DFT (r2SCAN) gives Cs3 La2 O6 Y1 in C2/m, #12 a mean electron mass of 0.54 m_e.
DFT (r2SCAN) gives Cs3 H1 O8 Se2 in P21/m, #11 a mean electron mass of 0.63 m_e.
DFT (r2SCAN) predicts that As2 Li2 O8 Th1 in P21/c, #14 has a mean electron mass of 0.60 m_e.
DFT (r2SCAN) gives Ag1 Bi1 O7 P2 in P21/c, #14 a mean electron mass of 0.84 m_e.
r²SCAN+rVV10 gives Ag2 Ge1 Hg1 S1 Te3 in Cm, #8 a mean electron mass of 0.14 m_e.
DFT (r2SCAN) gives Ge4 K4 Li2 O13 Ti1 in P4nc, #104 a mean electron mass of 0.76 m_e.
r²SCAN+rVV10 gives ordered K3OI0.5Br0.5 in P4/mmm, #123 a mean electron mass of 0.38 m_e.
r²SCAN+rVV10 predicts that Rb2PaSb2S6 in C2/m has a mean electron mass of 1.50 m_e.
r²SCAN+rVV10 gives Ba3 In1 S6 Y1 in R-3c, #167 a mean electron mass of 0.72 m_e.
DFT (r2SCAN) predicts that Cu1 In1 Pu1 S3 in Cmcm, #63 has a mean electron mass of 9.00 m_e.
r²SCAN+rVV10 gives In4ICl3 in Cmmm a mean electron mass of 0.33 m_e.
r²SCAN+rVV10 predicts that Br6 Cd1 Ir1 in C2/m, #12 has a mean electron mass of 8.10 m_e.
r²SCAN+rVV10 predicts that C14H10F2N2 in P21/c has a mean electron mass of 7.30 m_e.
DFT (r2SCAN) predicts that Sr3Lu4O9 in R3 has a mean electron mass of 0.44 m_e.
DFT (r2SCAN) gives Li2 O4 Os1 in P-1, #2 a mean electron mass of 7.50 m_e.
r²SCAN+U gives Ni1 O4 Sb1 in Imma, #74 a mean electron mass of 3.00 m_e.